Calculated properties

We ran r2SCAN+rVV10 on AgAuIn2S4 in I-42m (remark: has imaginary modes; may be too low, without LO-TO splitting) and found that its highest phonon frequency is 335 cm-1.
We ran DFT-r2SCAN on L12 AlCu3 in Pm-3m, cubic and found that its highest phonon frequency is 314 cm-1, its mean phonon frequency is 189 cm-1, its Debye temperature of the mean phonon frequency is 362 K, its widest phonon gap is 40 cm-1, its zero point energy is 35.1 meV/atom and its isochoric specific heat at 298 K is 0.425 J/(g K).